{"formula": "SrAg3Ga9", "sg": "P-1", "case": "neutral Ga vacancy (10-fold site), 26-atom cell, from the pure elements", "xc": "PET-OMat-S (machine-learned potential)", "defect formation energy [eV]": -0.11}
{"formula": "TiS", "sg": "P-6m2", "xc": "DFT-HSE06", "mean density of states in a window of roughly ±0.4 eV centred on EF [states/eV per atom]": 0.129}